Simulation summary

- I* on Si-terminated IrSi(011), axes b < a < c, pre-covered by 2.5 CH2CHCH2*/nm², supercell area of 1.57 nm²: RPBE//rev-vdW-DF2 (remark: the same calculation in rev-vdW-DF2 missed its lab check on clean surfaces) adsorption energy E_ads (negative = bound) -1.60 eV, change in adsorption energy relative to the clean surface (positive = weaker binding) 0.54 eV